Relaxed structures from a DFT study of these cases:
- a 2-atom In cluster on bare TaC(100)
- a single In adatom on bare TaC(100)
- a 3-atom In cluster on bare TaC(100)
- a 4-atom In cluster on bare TaC(100)
- a 5-atom In cluster on bare TaC(100)
- a 6-atom In cluster on bare TaC(100)

They can include metastable forms and reference structures, such as a clean host or a free molecule. Learned potentials proposed many of the starting structures, and made any amorphous part.

A slab (C52In6Ta52), relaxed in r2SCAN+rVV10 with the first 52 atoms held:
110
Lattice="11.3545 0 0 0 11.3545 0 0 0 25.2" pbc="T T F"
C 0 0 2
Ta 2.184 0.437 2
C 4.367 0.873 2
Ta 6.551 1.31 2
C 8.734 1.747 2
Ta 10.918 2.184 2
C 1.747 2.62 2
Ta 3.93 3.057 2
C 6.114 3.494 2
Ta 8.298 3.93 2
C 10.481 4.367 2
Ta 1.31 4.804 2
C 3.494 5.24 2
Ta 5.677 5.677 2
C 7.861 6.114 2
Ta 10.044 6.551 2
C 0.873 6.987 2
Ta 3.057 7.424 2
C 5.24 7.861 2
Ta 7.424 8.298 2
C 9.608 8.734 2
Ta 0.437 9.171 2
C 2.62 9.608 2
Ta 4.804 10.044 2
C 6.987 10.481 2
Ta 9.171 10.918 2
Ta 0 0 4.227
C 2.184 0.437 4.227
Ta 4.367 0.873 4.227
C 6.551 1.31 4.227
Ta 8.734 1.747 4.227
C 10.918 2.184 4.227
Ta 1.747 2.62 4.227
C 3.93 3.057 4.227
Ta 6.114 3.494 4.227
C 8.298 3.93 4.227
Ta 10.481 4.367 4.227
C 1.31 4.804 4.227
Ta 3.494 5.24 4.227
C 5.677 5.677 4.227
Ta 7.861 6.114 4.227
C 10.044 6.551 4.227
Ta 0.873 6.987 4.227
C 3.057 7.424 4.227
Ta 5.24 7.861 4.227
C 7.424 8.298 4.227
Ta 9.608 8.734 4.227
C 0.437 9.171 4.227
Ta 2.62 9.608 4.227
C 4.804 10.044 4.227
Ta 6.987 10.481 4.227
C 9.171 10.918 4.227
Ta 2.166 0.438 6.407
Ta 6.56 1.32 6.394
Ta 10.922 2.178 6.417
Ta 3.928 3.064 6.396
Ta 1.307 4.807 6.447
Ta 5.679 5.686 6.42
Ta 10.046 6.548 6.444
Ta 3.053 7.419 6.447
Ta 7.419 8.284 6.405
Ta 4.795 10.031 6.399
Ta 9.188 10.922 6.407
C 4.367 0.874 6.475
C 8.738 1.747 6.483
C 1.747 2.621 6.485
C 6.111 3.498 6.484
Ta 8.301 3.94 6.458
C 10.48 4.367 6.473
C 3.493 5.243 6.479
C 7.864 6.112 6.476
C 0.875 6.985 6.486
C 5.237 7.862 6.483
C 9.607 8.731 6.485
Ta 0.442 9.166 6.458
C 2.62 9.608 6.479
C 6.99 10.481 6.474
C 0 11.352 6.49
Ta 4.378 0.882 8.544
Ta 6.976 10.488 8.543
Ta 0 0.019 8.606
Ta 8.736 1.717 8.578
Ta 1.765 2.598 8.597
Ta 6.101 3.487 8.579
Ta 10.49 4.322 8.581
Ta 3.526 5.219 8.577
Ta 7.823 6.131 8.595
Ta 0.872 6.987 8.644
C 3.045 7.421 8.647
Ta 5.256 7.873 8.6
Ta 9.567 8.755 8.579
Ta 2.649 9.649 8.575
C 2.197 0.446 8.725
C 6.547 1.304 8.708
C 10.921 2.167 8.724
C 3.945 3.05 8.714
C 8.299 3.939 8.659
C 1.309 4.808 8.669
C 5.676 5.679 8.725
C 10.043 6.55 8.66
C 7.411 8.31 8.73
C 0.432 9.155 8.666
C 4.81 10.06 8.711
C 9.161 10.921 8.723
In 8.22 3.797 11.038
In 9.856 6.413 11.033
In 3.28 7.487 11.014
In 0.485 9.472 11.04
In 1.413 4.579 11.063
In 0.824 7.04 12.788

A slab (C52In6Ta52), relaxed in RPBE with the first 52 atoms held:
110
Lattice="11.3545 0 0 0 11.3545 0 0 0 25.2" pbc="T T F"
C 0 0 2
Ta 2.184 0.437 2
C 4.367 0.873 2
Ta 6.551 1.31 2
C 8.734 1.747 2
Ta 10.918 2.184 2
C 1.747 2.62 2
Ta 3.93 3.057 2
C 6.114 3.494 2
Ta 8.298 3.93 2
C 10.481 4.367 2
Ta 1.31 4.804 2
C 3.494 5.24 2
Ta 5.677 5.677 2
C 7.861 6.114 2
Ta 10.044 6.551 2
C 0.873 6.987 2
Ta 3.057 7.424 2
C 5.24 7.861 2
Ta 7.424 8.298 2
C 9.608 8.734 2
Ta 0.437 9.171 2
C 2.62 9.608 2
Ta 4.804 10.044 2
C 6.987 10.481 2
Ta 9.171 10.918 2
Ta 0 0 4.227
C 2.184 0.437 4.227
Ta 4.367 0.873 4.227
C 6.551 1.31 4.227
Ta 8.734 1.747 4.227
C 10.918 2.184 4.227
Ta 1.747 2.62 4.227
C 3.93 3.057 4.227
Ta 6.114 3.494 4.227
C 8.298 3.93 4.227
Ta 10.481 4.367 4.227
C 1.31 4.804 4.227
Ta 3.494 5.24 4.227
C 5.677 5.677 4.227
Ta 7.861 6.114 4.227
C 10.044 6.551 4.227
Ta 0.873 6.987 4.227
C 3.057 7.424 4.227
Ta 5.24 7.861 4.227
C 7.424 8.298 4.227
Ta 9.608 8.734 4.227
C 0.437 9.171 4.227
Ta 2.62 9.608 4.227
C 4.804 10.044 4.227
Ta 6.987 10.481 4.227
C 9.171 10.918 4.227
Ta 10.917 2.185 6.442
Ta 1.309 4.803 6.429
Ta 10.045 6.552 6.447
Ta 3.057 7.423 6.442
Ta 7.426 8.298 6.428
Ta 4.802 10.041 6.435
Ta 9.174 10.919 6.439
C 11.353 0 6.505
Ta 2.182 0.434 6.49
C 4.366 0.872 6.513
Ta 6.546 1.314 6.478
C 8.731 1.75 6.504
C 1.747 2.618 6.513
Ta 3.93 3.055 6.481
C 6.115 3.493 6.503
Ta 8.296 3.929 6.477
C 10.48 4.369 6.508
C 3.494 5.237 6.511
Ta 5.681 5.671 6.484
C 7.862 6.113 6.506
C 0.877 6.986 6.513
C 5.241 7.86 6.51
C 9.606 8.739 6.51
Ta 0.441 9.177 6.49
C 2.622 9.605 6.508
C 6.987 10.482 6.509
Ta 11.327 0.018 8.64
Ta 8.747 1.732 8.634
Ta 1.716 2.636 8.644
Ta 10.492 4.377 8.636
Ta 3.472 5.254 8.638
Ta 7.883 6.145 8.629
Ta 0.872 6.975 8.631
Ta 5.246 7.869 8.629
Ta 9.596 8.741 8.631
Ta 2.647 9.581 8.643
Ta 6.995 10.463 8.629
C 2.18 0.435 8.742
Ta 4.375 0.845 8.651
C 6.551 1.306 8.749
Ta 6.115 3.494 8.653
C 8.296 3.934 8.726
C 0.442 9.178 8.742
C 10.911 2.188 8.794
C 3.921 3.049 8.754
C 1.303 4.81 8.803
C 5.676 5.672 8.754
C 10.047 6.557 8.789
C 3.063 7.421 8.789
C 7.432 8.303 8.798
C 4.81 10.029 8.788
C 9.17 10.92 8.783
In 2.094 0.362 11.199
In 8.427 3.967 11.204
In 0.333 9.037 11.214
In 6.636 1.201 11.264
In 3.918 3.064 11.287
In 5.705 5.835 11.264

A slab (C52In6Ta52), relaxed in PBEsol with the first 52 atoms held:
110
Lattice="11.3545 0 0 0 11.3545 0 0 0 25.2" pbc="T T F"
C 0 0 2
Ta 2.184 0.437 2
C 4.367 0.873 2
Ta 6.551 1.31 2
C 8.734 1.747 2
Ta 10.918 2.184 2
C 1.747 2.62 2
Ta 3.93 3.057 2
C 6.114 3.494 2
Ta 8.298 3.93 2
C 10.481 4.367 2
Ta 1.31 4.804 2
C 3.494 5.24 2
Ta 5.677 5.677 2
C 7.861 6.114 2
Ta 10.044 6.551 2
C 0.873 6.987 2
Ta 3.057 7.424 2
C 5.24 7.861 2
Ta 7.424 8.298 2
C 9.608 8.734 2
Ta 0.437 9.171 2
C 2.62 9.608 2
Ta 4.804 10.044 2
C 6.987 10.481 2
Ta 9.171 10.918 2
Ta 0 0 4.227
C 2.184 0.437 4.227
Ta 4.367 0.873 4.227
C 6.551 1.31 4.227
Ta 8.734 1.747 4.227
C 10.918 2.184 4.227
Ta 1.747 2.62 4.227
C 3.93 3.057 4.227
Ta 6.114 3.494 4.227
C 8.298 3.93 4.227
Ta 10.481 4.367 4.227
C 1.31 4.804 4.227
Ta 3.494 5.24 4.227
C 5.677 5.677 4.227
Ta 7.861 6.114 4.227
C 10.044 6.551 4.227
Ta 0.873 6.987 4.227
C 3.057 7.424 4.227
Ta 5.24 7.861 4.227
C 7.424 8.298 4.227
Ta 9.608 8.734 4.227
C 0.437 9.171 4.227
Ta 2.62 9.608 4.227
C 4.804 10.044 4.227
Ta 6.987 10.481 4.227
C 9.171 10.918 4.227
Ta 2.181 0.433 6.442
Ta 6.545 1.313 6.431
Ta 10.917 2.187 6.402
Ta 3.928 3.055 6.435
C 6.115 3.492 6.447
Ta 8.296 3.93 6.431
Ta 1.307 4.804 6.391
Ta 5.68 5.671 6.437
Ta 10.046 6.552 6.407
Ta 3.057 7.423 6.403
Ta 7.426 8.298 6.391
Ta 0.441 9.178 6.442
Ta 4.804 10.038 6.396
Ta 9.174 10.919 6.4
C 11.352 0.001 6.457
C 4.366 0.871 6.463
C 8.732 1.75 6.457
C 1.745 2.619 6.467
C 10.481 4.37 6.466
C 3.492 5.237 6.465
C 7.863 6.114 6.46
C 0.877 6.987 6.47
C 5.241 7.86 6.467
C 9.606 8.739 6.467
C 2.623 9.604 6.46
C 6.988 10.48 6.466
Ta 11.326 0.021 8.558
C 2.18 0.436 8.644
Ta 4.376 0.839 8.565
C 6.55 1.308 8.649
Ta 8.748 1.731 8.554
Ta 1.713 2.638 8.565
Ta 6.113 3.492 8.556
C 8.291 3.933 8.63
Ta 10.489 4.378 8.562
Ta 3.469 5.254 8.559
Ta 7.884 6.147 8.551
Ta 0.872 6.977 8.557
Ta 5.247 7.866 8.556
Ta 9.598 8.742 8.556
C 0.445 9.183 8.641
Ta 2.651 9.579 8.56
Ta 6.996 10.463 8.556
C 10.91 2.189 8.704
C 3.92 3.046 8.658
C 1.301 4.811 8.713
C 5.677 5.668 8.653
C 10.047 6.559 8.702
C 3.064 7.42 8.7
C 7.433 8.302 8.708
C 4.811 10.028 8.7
C 9.17 10.922 8.695
In 2.118 0.37 11.009
In 8.358 3.952 11.011
In 0.379 9.108 11.015
In 6.616 1.258 11.062
In 3.944 3.017 11.086
In 5.692 5.739 11.061

A slab (C52In6Ta52), relaxed in RPBE with the first 52 atoms held:
110
Lattice="11.3545 0 0 0 11.3545 0 0 0 25.2" pbc="T T F"
C 0 0 2
Ta 2.184 0.437 2
C 4.367 0.873 2
Ta 6.551 1.31 2
C 8.734 1.747 2
Ta 10.918 2.184 2
C 1.747 2.62 2
Ta 3.93 3.057 2
C 6.114 3.494 2
Ta 8.298 3.93 2
C 10.481 4.367 2
Ta 1.31 4.804 2
C 3.494 5.24 2
Ta 5.677 5.677 2
C 7.861 6.114 2
Ta 10.044 6.551 2
C 0.873 6.987 2
Ta 3.057 7.424 2
C 5.24 7.861 2
Ta 7.424 8.298 2
C 9.608 8.734 2
Ta 0.437 9.171 2
C 2.62 9.608 2
Ta 4.804 10.044 2
C 6.987 10.481 2
Ta 9.171 10.918 2
Ta 0 0 4.227
C 2.184 0.437 4.227
Ta 4.367 0.873 4.227
C 6.551 1.31 4.227
Ta 8.734 1.747 4.227
C 10.918 2.184 4.227
Ta 1.747 2.62 4.227
C 3.93 3.057 4.227
Ta 6.114 3.494 4.227
C 8.298 3.93 4.227
Ta 10.481 4.367 4.227
C 1.31 4.804 4.227
Ta 3.494 5.24 4.227
C 5.677 5.677 4.227
Ta 7.861 6.114 4.227
C 10.044 6.551 4.227
Ta 0.873 6.987 4.227
C 3.057 7.424 4.227
Ta 5.24 7.861 4.227
C 7.424 8.298 4.227
Ta 9.608 8.734 4.227
C 0.437 9.171 4.227
Ta 2.62 9.608 4.227
C 4.804 10.044 4.227
Ta 6.987 10.481 4.227
C 9.171 10.918 4.227
Ta 2.17 0.437 6.439
Ta 6.558 1.318 6.427
Ta 10.921 2.18 6.448
Ta 3.927 3.063 6.428
Ta 7.421 8.286 6.437
Ta 4.797 10.033 6.432
Ta 9.185 10.92 6.437
C 4.367 0.874 6.501
C 8.738 1.747 6.511
C 1.746 2.621 6.514
C 6.111 3.497 6.511
Ta 8.3 3.94 6.49
C 10.48 4.368 6.508
Ta 1.306 4.805 6.477
C 3.493 5.242 6.509
Ta 5.679 5.684 6.451
C 7.864 6.112 6.51
Ta 10.043 6.549 6.475
C 0.874 6.986 6.516
Ta 3.057 7.42 6.478
C 5.238 7.862 6.511
C 9.607 8.731 6.513
Ta 0.44 9.169 6.486
C 2.62 9.607 6.509
C 6.989 10.481 6.5
C 0 11.353 6.517
Ta 4.375 0.879 8.597
Ta 8.736 1.722 8.629
Ta 1.76 2.599 8.648
Ta 6.099 3.488 8.629
Ta 10.487 4.334 8.641
Ta 3.521 5.222 8.631
Ta 9.573 8.753 8.633
Ta 2.644 9.641 8.629
Ta 6.979 10.488 8.597
Ta -0.001 0.018 8.656
C 8.297 3.936 8.746
Ta 7.829 6.127 8.655
C 10.045 6.55 8.737
Ta 0.873 6.988 8.686
C 3.049 7.423 8.731
Ta 5.258 7.871 8.65
C 0.435 9.159 8.746
C 2.195 0.444 8.796
C 6.546 1.304 8.782
C 10.919 2.169 8.792
C 3.942 3.049 8.783
C 1.31 4.806 8.751
C 5.676 5.677 8.797
C 7.413 8.31 8.798
C 4.811 10.059 8.781
C 9.161 10.922 8.792
In 8.198 3.763 11.22
In 1.403 4.536 11.23
In 9.832 6.497 11.192
In 3.331 7.485 11.178
In 0.455 9.507 11.21
In 0.846 7.041 13.149

A slab (C52In6Ta52), relaxed in PBEsol with the first 52 atoms held:
110
Lattice="11.3545 0 0 0 11.3545 0 0 0 25.2" pbc="T T F"
C 0 0 2
Ta 2.184 0.437 2
C 4.367 0.873 2
Ta 6.551 1.31 2
C 8.734 1.747 2
Ta 10.918 2.184 2
C 1.747 2.62 2
Ta 3.93 3.057 2
C 6.114 3.494 2
Ta 8.298 3.93 2
C 10.481 4.367 2
Ta 1.31 4.804 2
C 3.494 5.24 2
Ta 5.677 5.677 2
C 7.861 6.114 2
Ta 10.044 6.551 2
C 0.873 6.987 2
Ta 3.057 7.424 2
C 5.24 7.861 2
Ta 7.424 8.298 2
C 9.608 8.734 2
Ta 0.437 9.171 2
C 2.62 9.608 2
Ta 4.804 10.044 2
C 6.987 10.481 2
Ta 9.171 10.918 2
Ta 0 0 4.227
C 2.184 0.437 4.227
Ta 4.367 0.873 4.227
C 6.551 1.31 4.227
Ta 8.734 1.747 4.227
C 10.918 2.184 4.227
Ta 1.747 2.62 4.227
C 3.93 3.057 4.227
Ta 6.114 3.494 4.227
C 8.298 3.93 4.227
Ta 10.481 4.367 4.227
C 1.31 4.804 4.227
Ta 3.494 5.24 4.227
C 5.677 5.677 4.227
Ta 7.861 6.114 4.227
C 10.044 6.551 4.227
Ta 0.873 6.987 4.227
C 3.057 7.424 4.227
Ta 5.24 7.861 4.227
C 7.424 8.298 4.227
Ta 9.608 8.734 4.227
C 0.437 9.171 4.227
Ta 2.62 9.608 4.227
C 4.804 10.044 4.227
Ta 6.987 10.481 4.227
C 9.171 10.918 4.227
Ta 2.169 0.437 6.397
Ta 6.559 1.319 6.391
Ta 10.921 2.178 6.406
Ta 3.929 3.062 6.39
Ta 8.3 3.939 6.442
Ta 1.308 4.807 6.433
Ta 5.679 5.684 6.409
Ta 10.045 6.549 6.432
Ta 3.054 7.419 6.434
Ta 7.419 8.287 6.395
Ta 0.441 9.166 6.443
Ta 4.798 10.033 6.393
Ta 9.185 10.922 6.398
C 4.367 0.874 6.458
C 8.738 1.747 6.466
C 1.747 2.62 6.468
C 6.111 3.498 6.467
C 10.48 4.367 6.456
C 3.493 5.242 6.462
C 7.862 6.112 6.461
C 0.875 6.986 6.464
C 5.238 7.862 6.466
C 9.607 8.732 6.467
C 2.62 9.607 6.462
C 6.99 10.482 6.458
C 0 11.353 6.472
Ta 4.376 0.88 8.523
Ta 6.978 10.489 8.523
Ta 0 0.018 8.574
Ta 8.737 1.721 8.555
Ta 1.762 2.598 8.566
Ta 6.1 3.488 8.554
C 8.3 3.941 8.638
Ta 10.49 4.326 8.556
C 1.309 4.807 8.65
Ta 3.524 5.219 8.554
Ta 7.825 6.131 8.567
C 10.043 6.549 8.643
Ta 0.871 6.986 8.605
C 3.046 7.421 8.63
Ta 5.256 7.872 8.569
Ta 9.568 8.754 8.556
C 0.434 9.157 8.646
Ta 2.647 9.646 8.55
C 2.196 0.444 8.705
C 6.547 1.305 8.691
C 10.921 2.168 8.704
C 3.943 3.049 8.694
C 5.675 5.679 8.706
C 7.412 8.31 8.708
C 4.811 10.058 8.693
C 9.162 10.922 8.702
In 8.227 3.8 11.003
In 1.408 4.601 11.022
In 9.871 6.429 10.999
In 3.26 7.476 10.978
In 0.466 9.433 11.001
In 0.83 7.032 12.803
